Calculations on orthorhombic Sr2Ag2Al (Immm) with MACE-MPA-0 (machine-learned potential) yield a formation energy of -0.29 eV/atom.
Calculations on hexagonal ordered In0.25Al0.75S (P63mc) with PET-MAD-S 1.6+D3(BJ) (machine-learned potential) yield a formation energy of -0.97 eV/atom.
Calculations on monoclinic Ag2Tl2S3Se (C2) with DFT-r2SCAN yield a formation energy of -0.25 eV/atom.
Calculations on hexagonal ZnP2 (P63/mmc) with DFT (LDA) yield a formation energy of 0.06 eV/atom. When ZnP2 (phase not stated) is measured, the formation enthalpy is -101.7 kJ/mol (298 K).
Calculations on tetragonal Hf5Pt3 (P-4m2) with DFT-r2SCAN yield a formation energy of -0.77 eV/atom.
With rMS-RPBEl, we obtain for tetragonal ZrNi6Al (P4/mmm) a formation energy of -0.45 eV/atom.
Calculations on trigonal In2BP2Sb (P3m1) with DFT-PBEsol yield a formation energy of 0.35 eV/atom.
With PET-OMat-S (machine-learned potential), we obtain for Rh3Ir (Pm-3m) a formation energy of -0.01 eV/atom.
Calculations on monoclinic La4Ga4SeS (C2/m) with rev-vdW-DF2 (remark: doubtful: it includes the strain energy of another functional's geometry) yield a formation energy of -1.33 eV/atom.
With OFR2, we obtain for cubic MoSi (P213) (remark: doubtful: it includes the strain energy of another functional's geometry) a formation energy of -0.32 eV/atom.
With DFT-HSE06, we obtain for WMo7 (I4/mmm) (remark: doubtful: it includes the strain energy of another functional's geometry) a formation energy of 0.00 eV/atom.
With DFT (LDA), we obtain for Na2RhO2F (P-3m1) (remark: doubtful: it includes the strain energy of another functional's geometry) a formation energy of -1.94 eV/atom.
Calculations on trigonal SnCSi (P3m1) with DFT (LDA) yield a formation energy of 0.72 eV/atom.
With DFT-HSE06, we obtain for cubic W3Nb (Pm-3n) (remark: doubtful: it includes the strain energy of another functional's geometry) a formation energy of 0.20 eV/atom.
With DFT-PBEsol, we obtain for HfZrAu2 (P4mm) a formation energy of -0.58 eV/atom.
With r²SCAN+SOC, we obtain for tetragonal TaNb2Mo2Rh (I4mm) a formation energy of -0.26 eV/atom.
Calculations on rhombohedral B3N2As (R32) with r²SCAN+rVV10 yield a formation energy of -0.60 eV/atom.
With DFT-r2SCAN, we obtain for Tl2Au2Se3S (Amm2) a formation energy of -0.27 eV/atom.
Calculations on cubic Mg4ZnCd3Ga4 (P-43m) with DFT-r2SCAN yield a formation energy of 0.00 eV/atom.
Calculations on orthorhombic ordered Zr0.25Ti0.75N (Pmmm) with DFT-r2SCAN yield a formation energy of -1.90 eV/atom.
Calculations on hexagonal Ti4SnC2Se (P-6m2) with DFT-HSE06 yield a formation energy of -1.03 eV/atom.
With SCAN+rVV10, we obtain for rhombohedral ZnP2Te (R3m) a formation energy of 0.08 eV/atom.
Calculations on tetragonal SrSn2 (I41/amd) with vdW-DF2 yield a formation energy of -0.40 eV/atom.
Calculations on rhombohedral V4Cr (R-3m) with MACE-MPA-0 (machine-learned potential) yield a formation energy of -0.05 eV/atom.
Calculations on NaGaSe2 (I-42d) with DFT (LDA) (remark: doubtful: it includes the strain energy of another functional's geometry) yield a formation energy of -0.81 eV/atom.
Calculations on tetragonal Y6Pd2Li3Ag (I4mm) with DFT-r2SCAN yield a formation energy of -0.32 eV/atom.
Calculations on trigonal TaWSe3Te (P3m1) with DFT (LDA) yield a formation energy of -0.54 eV/atom.
Calculations on tetragonal Pd2AgSn (P4/mmm) with SCAN (remark: doubtful: it includes the strain energy of another functional's geometry) yield a formation energy of -0.28 eV/atom.
With rev-vdW-DF2, we obtain for orthorhombic RbMgCuSe2 (Cmme) (remark: doubtful: it includes the strain energy of another functional's geometry) a formation energy of -0.95 eV/atom.
With DFT (LDA), we obtain for BaCaW2O8 (I-4) (remark: doubtful: it includes the strain energy of another functional's geometry) a formation energy of -2.92 eV/atom.
Calculations on ScAgSe2 (C2/m) with DFT-PBEsol (remark: doubtful: it relaxed to a cell whose proportions differ from the given one's by over 8%) yield a formation energy of -1.10 eV/atom.
Calculations on rhombohedral SrCaRhGa (R3m) with DFT-HSE06 (remark: doubtful: it includes the strain energy of another functional's geometry) yield a formation energy of -0.54 eV/atom.